Computed values

At the HSE06 ΔSCF on r2SCAN+rVV10 geometries level, a C atom (in a molecule with no bond to the surface; bonded to 3 H and N; one of 2 alike) of intact adsorbed SiMe3(NMe2) on amorphous SiO2 with 4.1 OH per nm² (coverage 0.69 per nm²) (remark: not checked against measurements; one small patch, and a learned potential made the glass; the surface is metastable, as it has a lower form) shows a C 1s core-level shift (CLS) from the C site with 3 H and one N as nearest neighbors in an isolated DMATMS molecule of 0.19 eV.